compound & symmetry & system & method & remark & result & measured \\
\hline
W$_7$Mo & C2/m, monoclinic & +0.5% biaxial strain in the (001) plane & PBE & - & density of states within about 0.2 eV of the Fermi energy 0.494 states/eV per atom; elastic strain energy 1.175 meV per atom; average in-plane stress (tensile positive) 2.545 GPa & - \\
KLaHfScO$_6$ & F$\bar{4}$3m, cubic & - & vdW-DF-C09 & - & density of states within about 0.2 eV of the Fermi energy 0.609 states/eV per atom & - \\
ReSSe & P6$_3$mc, hexagonal & at 3 GPa & LDA & - & density of states within about 0.2 eV of the Fermi energy 0.687 states/eV per atom & - \\
FeNiS4 & P2/m & +0.5% uniaxial strain along [100] & PBE & - & density of states within about 0.2 eV of the Fermi energy 0.551 states/eV per atom & - \\
IrNiSi$_2$ & Pmn2$_1$, orthorhombic & - & r2SCAN & - & density of states within about 0.2 eV of the Fermi energy 0.160 states/eV per atom & - \\
HfTaC2 & P4/mmm & - & WC & - & density of states within about 0.2 eV of the Fermi energy 0.273 states/eV per atom; mean carrier speed at the Fermi energy 7.918 10⁵ m/s & - \\
BiRuLa$_2$O$_6$ & R3, rhombohedral & at 10 GPa & WC & - & density of states within about 0.2 eV of the Fermi energy 0.339 states/eV per atom; spin polarization near the Fermi level -97.68 %; largest on-site spin moment 0.591 Bohr magnetons & - \\
CoNiGeSi & Pmc2$_1$, orthorhombic & +3% uniaxial strain along [100], other dimensions held & PBE & - & density of states within about 0.2 eV of the Fermi energy 0.343 states/eV per atom; elastic strain energy 5.306 meV per atom; uniaxial stress (tension positive) 4.611 GPa & - \\
hexagonal close-packed Rh & - & - & r2SCAN & doubtful & density of states within about 0.2 eV of the Fermi energy 1.598 states/eV per atom & - \\
WAl$_2$ & Fm$\bar{3}$m, cubic & on the lattice of TaAl2 & RPBE & doubtful & density of states within about 0.2 eV of the Fermi energy 1.206 states/eV per atom & - \\
Cr$_2$OTeBr$_2$ & Pmm2, orthorhombic & - & PBE & - & density of states within about 0.2 eV of the Fermi energy 0.545 states/eV per atom; spin polarization near the Fermi level 90.17 %; largest on-site spin moment 4.064 Bohr magnetons & - \\
Ge & - & sheet & r2SCAN & - & density of states within about 0.2 eV of the Fermi energy 0.092 states/eV per atom & - \\
Y4Pd4SiBi & P4/m & - & AM05 & - & density of states within about 0.2 eV of the Fermi energy 0.593 states/eV per atom & - \\
K$_2$TeBrF$_6$ & Fm$\bar{3}$m, cubic & - & r2SCAN & - & density of states within about 0.2 eV of the Fermi energy 0.382 states/eV per atom & - \\
TiTaGe$_2$Si$_2$ & F222, orthorhombic & -0.75% uniaxial strain along [100] & r2SCAN & - & density of states within about 0.2 eV of the Fermi energy 0.268 states/eV per atom; elastic strain energy 0.850 meV per atom; uniaxial stress (tension positive) -2.365 GPa & - \\
RuSi & P63/mmc & at 4.5 GPa & LDA & - & density of states within about 0.2 eV of the Fermi energy 0.529 states/eV per atom & - \\
ε-FeSi-type NiSi & - & - & r2SCAN & - & density of states within about 0.2 eV of the Fermi energy 0.308 states/eV per atom; Voigt–Reuss–Hill shear modulus 45.75 GPa; VRH Young's modulus 127.6 GPa; elastic modulus C$_{11}$ 233.3 GPa; elastic modulus C$_{12}$ 186.9 GPa; elastic modulus C$_{44}$ 71.86 GPa & NiSi (Pnma): Young's modulus 132 GPa (average for polycrystalline thin film) \\
GaAlNAs & P3m1, trigonal & -1% biaxial strain in the (0001) plane & rSCAN & - & density of states within about 0.2 eV of the Fermi energy 0.095 states/eV per atom & - \\
TiTaGe4 & F222 & - & PBE & - & density of states within about 0.2 eV of the Fermi energy 0.344 states/eV per atom & - \\
VCo$_3$N & Pm$\bar{3}$m, cubic & +1.5% biaxial strain in the (001) plane, other dimensions held & RPBE & - & density of states within about 0.2 eV of the Fermi energy 1.005 states/eV per atom; spin polarization near the Fermi level 35.36 %; largest on-site spin moment 1.436 Bohr magnetons & - \\
IrRh$_2$ & P$\bar{3}$m1, trigonal & -2.4% biaxial strain in the (0001) plane, other dimensions held & PBE & - & density of states within about 0.2 eV of the Fermi energy 1.133 states/eV per atom; elastic strain energy 39.97 meV per atom; average in-plane stress (tensile positive) -20.08 GPa & - \\
HfTiN$_2$ & P4/mmm, tetragonal & - & PBEsol & - & density of states within about 0.2 eV of the Fermi energy 0.392 states/eV per atom; mean carrier speed at the Fermi energy 7.681 10⁵ m/s; Voigt–Reuss–Hill shear modulus 183.3 GPa; VRH Young's modulus 454.0 GPa; elastic modulus C$_{11}$ 529.0 GPa; elastic modulus C$_{12}$ 226.2 GPa & - \\
Si$_2$GeSn & P3m1, trigonal & - & PBEsol & - & density of states within about 0.2 eV of the Fermi energy 0.098 states/eV per atom & - \\
PtLi$_4$ & Im$\bar{3}$m, cubic & - & revTPSS & - & density of states within about 0.2 eV of the Fermi energy 0.222 states/eV per atom & - \\